Calculated properties

Compound & Symmetry & Method & Bulk modulus [GPa] \\
\hline
MoPtNi$_{2}$ & I4/mmm, No. 139 & GGA-PBEsol & 270 \\
Li2Y2I5Br3 & Cm & PET-MAD-S 1.6+D3(BJ) (machine-learned potential) & 14 \\